Calculated properties

## LiSiON in Pca21, ion: Li, by: vacancy, directions: 1
a search for hops corrected in HSE06 (with a learned potential, which alone relaxed some or all structures) results
V_Li hopping barrier E_mig for the easiest percolating pathway at the HSE06 level: 0.14 eV